DFT results

| compound | space group | method | E$_f$ [eV/atom] |
|---|---|---|---|
| HfSn$_3$ | Pmma | DFT (r2SCAN) | -0.04 |
| Ta2V | Cmmm | r²SCAN+rVV10 | -0.01 |
| CaMgBe4P4 | P-3m1 | r²SCANh | -0.73 |
| Ba2HfNbTe6 | P3 | DFT (r2SCAN) | -1.25 |
| Fe$_2$PdS$_4$ | Cmmm | r²SCAN+rVV10 | -0.43 |
| Cr$_5$B$_2$ | C2/c | DFT (r2SCAN) | -0.02 |
| Ba2Mn2O5 | Ama2 | DFT (r2SCAN) | -2.59 |
| Cu5InTe4 | P1 | r²SCAN+rVV10 | -0.11 |
| Au$_2$O$_3$Se$_3$S | P1 | r²SCAN+rVV10 | -0.57 |
| PtSi$_2$P$_4$ | P2$_1$/c | r²SCAN+rVV10 | -0.30 |
| Ni$_2$Cr$_2$Se$_5$ | I4/mmm | r²SCAN+rVV10 | -0.37 |
| ZnGeF$_4$ | P2$_1$ | DFT (r2SCAN) | -2.37 |
| CrNbRuSe6 | P-1 | r²SCAN+rVV10 | -0.71 |
| Ba$_6$Si | P2$_1$/m | DFT (r2SCAN) | -0.19 |
| TaMoC | C2/m | DFT (r2SCAN) | -0.41 |
| FrAcPo$_2$ | Fm-3m | r²SCAN+rVV10 | -1.21 |